Task: estimate the LDA result for a two-dimensional crystal of ordered Zr0.5Ti0.5Te2 (P2/m, monoclinic) (1-layer slab).
Answer: vacuum work function 5.09 eV

Task: estimate the LAK result for PbMg3Ag4Pt4 (Pmm2, orthorhombic) (remark: doubtful: it includes the strain energy of another functional's geometry).
Answer: E_form -0.09 eV/atom

Q: What does LDA give for In3GaSe4 (P3m1)?
A: The calculated highest occupied to lowest unoccupied eigenvalue gap is 0.118 eV.

Q: What does PBEsol give for a neutral V_N center (next to 1 Hf and 5 Ti) in Ti2HfN3 (I4/mmm, tetragonal) (30 atoms/cell)?
A: The average DOS within approximately ±0.4 eV of the Fermi level is 0.411 states/eV per atom.

Task: estimate the LDA+U result for ordered Mg0.5Zn0.5Te (100) (Pmn21, orthorhombic) (t_film = 8.9 Å).
Answer: electron affinity 3.63 eV

Task: estimate the r2SCAN result for Ti2CaSrO6 (100) (I-42m, tetragonal) (t_film = 8.2 Å) (remark: doubtful: it includes the strain energy of another functional's geometry).
Answer: surface energy σ 1.15 J/m2

As measured, CdSe (P63mc) has an ionisation energy of 6.65 eV.
Q: What does r2SCAN give for hexagonal CdSe (10-10) (t_film = 15.2 Å)?
A: The ionization potential (IP) is 5.98 eV.

Q: What does PBE give for a Fe_Pt center in Al3CuPt (P3m1, trigonal) (biaxial ε∥ = +2% on (0001), doping level 1/9)?
A: The a-axis length is 4.325 Å, the c-axis length is 5.013 Å, the mean dopant-site bond length (CN = 11) is 2.598 Å and the volume change per atom is -0.455 %.